Simulation summary

Compound & Case & Theory & Remark & Result \\
\hline
isolated Ta⁰–Hg⁰ atom pair & lowest state identified, atoms colliding head-on, vs. initial relative kinetic energy & scalar-relativistic PBE0 & not checked against measurements & distance of closest approach r$_{0}$ at E = 300 eV 1.014 Å; distance of closest approach r$_{0}$ at E = 1000 eV 0.775 Å; distance of closest approach r$_{0}$ at E = 3000 eV 0.586 Å \\
pair of neutral Lu atoms in vacuum & lowest state identified, atoms colliding head-on, vs. initial relative kinetic energy & scalar-relativistic MP2 & not checked against measurements & distance of closest approach r$_{0}$ at E = 1 eV 2.181 Å; distance of closest approach r$_{0}$ at E = 100 eV 1.184 Å \\
isolated Cr⁰–Y⁰ atom pair & lowest state identified, atoms colliding head-on, vs. initial relative kinetic energy & scalar-relativistic CCSD(T) & not checked against measurements & distance of closest approach r$_{0}$ at E = 1 eV 1.861 Å; distance of closest approach r$_{0}$ at E = 30 eV 1.271 Å; distance of closest approach r$_{0}$ at E = 100 eV 1.022 Å; distance of closest approach r$_{0}$ at E = 300 eV 0.804 Å; distance of closest approach r$_{0}$ at E = 1000 eV 0.578 Å; distance of closest approach r$_{0}$ at E = 3000 eV 0.3988 Å \\
isolated Hf⁰–Tl⁰ atom pair & lowest state identified, atoms colliding head-on, vs. initial relative kinetic energy & scalar-relativistic MP2 & not checked against measurements; lacks spin-orbit coupling, which matters here & distance of closest approach r$_{0}$ at E = 1 eV 2.190 Å; distance of closest approach r$_{0}$ at E = 3 eV 2.069 Å; distance of closest approach r$_{0}$ at E = 10 eV 1.838 Å; distance of closest approach r$_{0}$ at E = 100 eV 1.269 Å \\
isolated Al⁰–Ru⁰ atom pair & lowest state identified, atoms colliding head-on, vs. initial relative kinetic energy & scalar-relativistic CCSD(T) & not checked against measurements; less sure, as one determinant describes the pair poorly & distance of closest approach r$_{0}$ at E = 300 eV 0.749 Å \\